Within HSE03, Co2Ag2Sn3 (Amm2) is found to have an average DOS within approximately ±0.2 eV of the Fermi level of 0.312 states/eV per atom, a near-E_F spin polarization of 6.57 % and a largest atomic spin magnetic moment of 1.898 Bohr magnetons.

SrCuCrS3 (Cmcm) (++− spin pattern) was studied in hybrid DFT (HSE06), where its largest atomic spin magnetic moment equals 3.032 Bohr magnetons.

Within r2SCAN+D3(BJ), F (C2/m) is found to have a density of 2.217 g/cm³ and a β (conventional cell) of 117.5 degrees. When F2 (solid) is measured, the density is 1.9 g/cm³.

Sc5TiRu8In2 (P2/m) was studied in DFT (r2SCAN), where its B_0 equals 167 GPa.

Co3IrGe4 (C2/m) was studied in HSE12s, where its average DOS within approximately ±0.2 eV of the Fermi level equals 0.254 states/eV per atom.

Within AK13, 2H-ScCuO2 (P63/mmc) is found to have a calculated electronic band gap of 2.80 eV. As measured, ScCuO2 (phase not stated) has an optical gap of 3.3 eV.

Pb5Ge6C (Pm) was studied in hybrid DFT (HSE06), where its average DOS within approximately ±0.4 eV of the Fermi level equals 0.343 states/eV per atom.

Ni3AlSn2 (P4/mmm) (at 2.5 GPa) was studied in DFT (r2SCAN), where its lattice parameter a equals 3.000 Å, its lattice constant c equals 9.418 Å, its density equals 8.631 g/cm³, its average nearest-neighbor distance equals 2.606 Å and its average distance from the Sn site to its 8 nearest neighbors equals 2.714 Å.